Formula & Case & Method & net spin magnetization summed over all Fe sites [electrons] & net spin magnetization summed over all Ga sites [electrons] & net spin magnetization summed over all O sites [electrons] & net spin magnetization summed over all S sites [electrons] \\
\hline
monoclinic gallium oxide & S$_{\mathrm{O}}$-Fe$_{\mathrm{Ga}}$ complex, spin-5/2 center with net charge +2 and roughly C1 symmetry, on the oxygen site surrounded by 3 Ga at 1.91 Å on average and the gallium site surrounded by 6 O at 2.00 Å on average & HSE06 & 4.26 & 0.03 & 0.66 & 0.05 \\